Computed values

DFT-HSE06 predicts that Sr$_2$Ca$_2$AsBiO [I4mm] (under biaxial strain of +3% in the (110) plane) has a calculated energy gap of 1.62 eV.

DFT-r2SCAN predicts that MgPb$_3$S$_3$Se [R3m] (+4.5% (0001) biaxial strain, out-of-plane dimension fixed) has a calculated energy gap of 1.07 eV.

DFT-r2SCAN gives In$_3$Ga$_4$BSb$_8$ [P3m1] (+1.2% [11$\bar{2}$0] uniaxial strain) a calculated energy gap of 0.00 eV.

HSE06+D3(BJ) gives Ga$_4$S$_3$Se$_2$Te [Cm] a calculated energy gap of 0.00 eV.